Computed values

GaSb (gallium antimonide), W substituting for Ga
functional: r2SCAN+rVV10
remark: this charge state isn't settled
Q<sub>Bader</sub>(W), q = 0: 0.48 e
Q<sub>Bader</sub>(W), q = -1: 0.39 e